Simulation summary

Task: estimate the PBEsol result for tetragonal Co₄Ag [I4/m, No. 87] (under biaxial strain of +3% in the (001) plane).
Answer: volume per atom 11.8 Å³ per atom

Task: estimate the PBEsol result for hexagonal V₅Ge₃ [P6₃/mcm, No. 193] ([1-100] axis strained uniaxially by +1%).
Answer: total magnetic moment per atom 0.11 μ_B/atom

Q: What does r2SCAN give for orthorhombic Ti₂PbCaO₆ [Amm2, No. 38]?
A: The computed E_gap is 2.74 eV.

Q: What does SevenNet-0+D3(BJ) (machine-learned potential) give for monoclinic ordered Cd₀.₈Hg₀.₂S₀.₈Te₀.₂ [Cm, No. 8] (under biaxial strain of +0.8% in the (001) plane)?
A: The volume per atom is 27.1 Å³ per atom.

Task: estimate the r2SCAN result for orthorhombic Ni₃CoSi₈ [Cmmm, No. 65] (under biaxial strain of +1.5% in the (010) plane).
Answer: longest Co–X distance (X = first-shell neighbor) 2.311 angstrom and (010) out-of-plane strain -1.693 %

Q: What does PET-OMat-S (machine-learned potential) give for orthorhombic AlSnZnZr [Pmmm, No. 47]?
A: The VRH shear modulus G is 34.37 GPa, the VRH-averaged elastic modulus E is 90.36 GPa, the Hill-averaged Poisson ratio is 0.315, the longitudinal sound velocity vl (polycrystalline) is 4.388 km/s, the polycrystalline transverse sound velocity is 2.282 km/s and the elastic-constant Debye temperature TD is 284.9 K.

Task: estimate the SOGGA11 result for orthorhombic VGeO₄ [Cmmm, No. 65].
Answer: total magnetic moment per atom 0.15 μ_B/atom

Q: What does r2SCAN0 give for monoclinic Bi₂FeF₈ [C2/m, No. 12] ((001) plane strained biaxially by +1.5%, remaining dimensions unchanged)?
A: The total magnetic moment per atom is 0.36 μ_B/atom.

Q: What does PET-OMat-S (machine-learned potential) give for rhombohedral CoRbS₂ [R-3m, No. 166]?
A: The c44 is 29.24 GPa, the Hill-averaged Poisson ratio is 0.273, the longitudinal sound velocity vl (polycrystalline) is 4.926 km/s, the polycrystalline transverse sound velocity is 2.754 km/s and the elastic-constant Debye temperature TD is 337.9 K.

Q: What does r2SCAN give for orthorhombic CuV₅C₂ [Immm, No. 71]?
A: The formation energy from the elements is -0.36 eV per atom.

Q: What does r2SCAN give for tetragonal PtIrFe₆Ti₈ [I4/mmm, No. 139] (under biaxial strain of -3% in the (110) plane)?
A: The electronic density of states near the Fermi level (within about 0.4 eV) is 0.790 states/eV per atom, the E_strain is 27.54 meV per atom and the ⟨σ∥⟩ (tension positive) is -9.965 GPa.

Task: estimate the MACE-MPA-0 (machine-learned potential) result for orthorhombic ordered Na₃OCl₀.₅Br₀.₅ [Cmmm, No. 65].
Answer: bulk modulus B 26 GPa